Task: estimate the GAM result for tetragonal Pb₃SnSeTe₃ in P4/mmm, no. 123 (ε_biax = +2% in the (001) plane).
Answer: mean atomic volume 38.0 A^3/atom